DFT results

S₂Sb₄SeTe₃ (Cm) by rVV10 → me* 0.50 m_0
S₁₀Ti₂Zr₃ (C2/m), isolated sheet, 1 ML by r2SCAN+D3(BJ) → me* 0.75 m_0
Ca2ZnNAs (P21/m) by N12 (remark: doubtful) → me* 0.15 m_0
diindium pentatelluride(II) (C2/c), isolated sheet, 1 ML by vdW-DF-cx → me* 0.48 m_0
AsBe₂Ge₂PSb₂ (P1) by HSE06 hybrid DFT → me* 0.29 m_0
OPoTh (P4/nmm) by HISS → me* 0.36 m_0
Sb4SSeTe4 (Cm) by rev-vdW-DF2 (remark: doubtful: the gap is so narrow that the bands may be inverted) → me* 0.44 m_0
Ge₃PbSSeTe₂ (Cm) by DFT-LDA → me* 0.22 m_0
NiRe₂O₈ (nickel perrhenate) (P-3m1), isolated sheet, 2 monolayers by vdW-DF2 (remark: doubtful) → me* 4.13 m_0
CdHg4S2Se3 (Cm) by AK13 → me* 0.07 m_0
BiHO₆Se₂ (Cc), isolated sheet, 3 monolayers by DFT-LDA → me* 1.43 m_0
Au₃CuO₈Rb₄ (Cm) by r2SCAN meta-GGA → me* 2.61 m_0
Be2In4SiGeN8 (Amm2) by HSE06 hybrid DFT → me* 0.21 m_0
HfSeH2 (R-3m) by TASK → me* 0.57 m_0
S₂SnSr (P2₁/m) by optB86b-vdW → me* 0.26 m_0
MoO₆W (Pm) by DFT (PBEsol) (remark: doubtful) → me* 0.78 m_0
FeSi-type osmium monosilicide by DFT (PBEsol) (remark: doubtful: two programs disagree under PBEsol) → me* 1.55 m_0
La₅NO₂S₂Se₂ (C2/m) by r2SCAN meta-GGA → me* 1.32 m_0
Bi₂Cs₃K₂Li (R-3m) by r2SCAN meta-GGA → me* 0.16 m_0
As₄LaLuNa₆ (C2/m) by OFR2 (remark: doubtful) → me* 0.42 m_0
HfS₄Sn (C2/c) by HSE06+D3 → me* 0.57 m_0
I₂PdSe₆ (P-1), isolated sheet, 3 monolayers by r2SCAN+D3(BJ) → me* 2.39 m_0
BaGe₂N₄Sr (I-4) by HSE06 hybrid DFT → me* 0.30 m_0
AlB₆InN₆P₂ (C2) by rev-vdW-DF2 (remark: doubtful) → me* 0.98 m_0